Simulation summary

formula	symmetry	system	lab value	functional	remark	result
ordered Pd$_2$Ge$_{0.5}$Si$_{0.5}$	P-6m2	in the unit cell of Ru$_4$GeSi	-	PBE	-	density of states within about 0.2 eV of the Fermi level 0.435 states/eV per atom
Cd$_2$InN	Cmcm	-	-	r2SCAN+rVV10	-	density of states within about 0.2 eV of the Fermi level 0.233 states/eV per atom
HgGeBi2	P3m1	on the lattice of HgSiBi2	-	PBE	-	density of states within about 0.2 eV of the Fermi level 0.481 states/eV per atom; mean Fermi velocity 4.896 10⁵ m/s
CuSnO$_2$	P4mm	(001) biaxial strain, ε = -3.6%	-	r2SCAN+D3(BJ)	-	density of states within about 0.2 eV of the Fermi level 0.234 states/eV per atom; mean Fermi velocity 5.116 10⁵ m/s; energy relative to the unstrained cell 41.27 meV/atom; mean in-plane stress, positive in tension -11.19 GPa
Mn$_2$FeNi	P4/mmm	(100) biaxial strain, ε = +1%	-	WC	doubtful	density of states within about 0.2 eV of the Fermi level 1.407 states/eV per atom; mean Fermi velocity 2.599 10⁵ m/s
MoRuSe$_2$Te$_2$	P2/m	-	-	PBEsol	-	density of states within about 0.2 eV of the Fermi level 0.470 states/eV per atom
LiCuAsCl	Pmmn	in the unit cell of LiAgAsCl	-	PBE+D4	-	density of states within about 0.2 eV of the Fermi level 0.256 states/eV per atom
CuAuO2	R-3m	at 6 GPa	-	PBEsol	doubtful: the run may have ended in a false, metastable or unconverged electronic or spin state	density of states within about 0.2 eV of the Fermi level 0.845 states/eV per atom; mean Fermi velocity 2.862 10⁵ m/s; largest spin moment on one atom 0.000 μB
PtPdTe2Se2	Pm	at 1.5 GPa	-	LDA	-	density of states within about 0.2 eV of the Fermi level 0.427 states/eV per atom
A15 Mo$_3$Al	Pm-3n	(001) biaxial strain, ε = +1.2%	-	r²SCAN	-	density of states within about 0.2 eV of the Fermi level 0.445 states/eV per atom; energy relative to the unstrained cell 6.514 meV/atom; mean in-plane stress, positive in tension 5.802 GPa
molybdenum diarsenide (MoAs$_2$)	C2/m	initial space group C2/m	-	WC	-	density of states within about 0.2 eV of the Fermi level 0.347 states/eV per atom
δ-AuSn	-	(10-10) biaxial strain, ε = +2%	-	PBEsol	-	density of states within about 0.2 eV of the Fermi level 0.327 states/eV per atom; mean Fermi velocity 11.26 10⁵ m/s; mean in-plane stress, positive in tension 1.539 GPa
Ti$_4$MoN$_5$	R-3m	+3% uniaxial deformation along [0001]	-	r²SCAN	-	density of states within about 0.2 eV of the Fermi level 0.421 states/eV per atom
Mg$_2$CuGeO$_4$	Cm	[001] axis strained by +1.5%, remaining dimensions unchanged	-	r2SCAN+rVV10	-	density of states within about 0.2 eV of the Fermi level 0.327 states/eV per atom
ordered Hf$_{0.5}$Zr$_{0.5}$	P-6m2	at 4.5 GPa	-	r2SCAN+SOC	-	density of states within about 0.2 eV of the Fermi level 0.739 states/eV per atom; mean Fermi velocity 3.560 10⁵ m/s
WMo$_2$Al	Ama2	-	-	r²SCAN	-	density of states within about 0.2 eV of the Fermi level 0.427 states/eV per atom
indium (In)	P6/mmm	-	-	LDA	-	density of states within about 0.2 eV of the Fermi level 0.487 states/eV per atom; mean Fermi velocity 12.14 10⁵ m/s
dhcp cobalt	-	-	Co (phase not stated): ordered moment 1.71 μB (for Co, spin moment, 3d plus 4s, neutron diffraction)	PBEsol	-	density of states within about 0.2 eV of the Fermi level 0.910 states/eV per atom; mean Fermi velocity 3.275 10⁵ m/s; spin polarisation near the Fermi level -64.82 %; largest spin moment on one atom 1.594 μB
Co$_3$Pd$_3$In$_2$Bi$_2$	Pmm2	(010) biaxial strain, ε = +2%	-	PBEsol	-	density of states within about 0.2 eV of the Fermi level 0.811 states/eV per atom; spin polarisation near the Fermi level -27.19 %; largest spin moment on one atom 1.387 μB; energy relative to the unstrained cell 11.10 meV/atom; mean in-plane stress, positive in tension 4.803 GPa
PdNiSi$_2$	P2$_1$/m	(001) biaxial strain, ε = +1%	-	PBEsol	-	density of states within about 0.2 eV of the Fermi level 0.310 states/eV per atom; energy relative to the unstrained cell 1.699 meV/atom; mean in-plane stress, positive in tension 2.220 GPa
ordered Zr$_{0.5}$Ti$_{0.5}$NbN$_2$	R3m	(0001) biaxial strain, ε = +2%	-	r²SCAN	-	density of states within about 0.2 eV of the Fermi level 0.398 states/eV per atom; mean in-plane stress, positive in tension 8.957 GPa
WReTe$_4$	P-6m2	at 4.5 GPa	-	rev-vdW-DF2	-	density of states within about 0.2 eV of the Fermi level 0.622 states/eV per atom
CdSnTe$_2$	P-6m2	-	-	rSCAN	-	density of states within about 0.2 eV of the Fermi level 0.239 states/eV per atom
WMoSiN	Pmm2	-	-	r²SCAN	-	density of states within about 0.2 eV of the Fermi level 0.415 states/eV per atom; mean Fermi velocity 3.729 10⁵ m/s